Simulation summary

surface reaction CCHCH2CC_ads → CCHCHCC_ads + H_ads on single-crystal Ru(0001)
functional: r²SCAN+rVV10//rev-vdW-DF2
remark: the same calculation in rev-vdW-DF2 missed its lab check
activation energy from the adsorbed reactant: 0.81 eV